Simulation summary

Crystal	Symmetry	Functional	Computed energy gap [eV]
monoclinic Mg3Zn2Cd4Se9	Cm, #8	PBEsol	1.09